DFT results

antiperovskite Sc3SnC / PBE / density 4.74 g/cm³ / energy above competing phases -199 meV/atom / cohesive energy 5.47 eV/atom / states at Fermi level 0.53 per eV per atom